Computed values

We ran PET-OMat-S (machine-learned potential) on silicon carbide [P6_3/mmc, hexagonal] and found that its structural energy difference relative to the R3m form is 786.8 meV per atom.